[SCAN] hexagonal tungsten monocarbide: formation energy = -0.08 eV per atom; vs expt.: formation enthalpy -9.1 kcal/mol, or -0.197 eV/atom (hexagonal)
[BLYP] Sn4As3 (R-3m): formation energy = 0.03 eV per atom
[optB86b-vdW] α-dysprosium sesquisulfide: formation energy = -2.22 eV per atom
[LDA] CeRu4P12 (Im-3): formation energy = -0.79 eV per atom
[HSEsol] Laves phase CsBi2 (Fd-3m): formation energy = -0.33 eV per atom
[revPBE+D3] Nd10OSe14 (I4_1/acd): formation energy = -2.06 eV per atom
[r2SCAN0] full-Heusler Ni2HfSn (Fm-3m): formation energy = -0.49 eV per atom
[r2SCAN-L] Cs2HgSe2 (Pbam): formation energy = -0.99 eV per atom
[vdW-DF2] zincochromite (zinc chromite): formation energy = -2.19 eV per atom; vs expt.: formation enthalpy -1548.1 kJ/mol, or -2.2921 eV/atom (298 K)
[HSE06] spinel zinc gallium oxide: formation energy = -1.89 eV per atom
[PBE] Cs2AgBiBr6 (Fm-3m): formation energy = -1.15 eV per atom
[r²SCAN] α-dibismuth trimolybdenum dodecaoxide: formation energy = -1.91 eV per atom
[revPBE] o-silicon monophosphide (remark: it relaxed far from the starting structure): formation energy = -0.19 eV per atom; vs expt.: formation enthalpy -61.9 kJ/mol (298 K)
[rev-vdW-DF2] Rh2TiSn (I4/mmm): formation energy = -0.73 eV per atom
[revPBE+D3] HoPt3 (Pm-3m): formation energy = -1.03 eV per atom
[revPBE+D3] InNbO4 (P2/c): formation energy = -2.15 eV per atom